In experiments on unstrained SiC (3C, F-43m), the smallest direct gap is 5.8 eV (X5v-X1c critical point transition, assigned with band calculation, reflectivity). hybrid DFT (HSE06) gives SiC (space group P-6m2) (-1% uniaxial strain along [11-20]) a calculated minimum direct band gap of 2.838 eV.
DFT-PBEsol gives Ga₂SeSTe (space group Cc, no. 9) an average volume per atom of 26.7 Å³ per atom.
SevenNet-0 (machine-learned potential) gives BaIrNiAs₂ (space group I-4m2, no. 119) an elastic tensor component C44 of 15.40 GPa, a Poisson's ratio ν_H in the Hill approximation of 0.370, a v_L (polycrystal) of 3.230 km s⁻¹, a transverse wave speed c_T in a polycrystalline solid of 1.467 km s⁻¹ and a Debye temperature derived from elastic moduli of 177.5 K.
MACE-MPA-0 (machine-learned potential) gives Zr₂PtPd (space group Amm2, no. 38) a lowest Γ-point phonon frequency excluding acoustic modes (imaginary reported as negative) of 91.73 cm-1.